| Formula | Symmetry | Method | Mixing energy relative to AgZnGaSe₃ and AgZnAlSe₃ in the Cm structure [meV/atom] |
|---|---|---|---|
| Ag2Zn2AlGaSe6 | P1 | BEEF-vdW | 0.427 |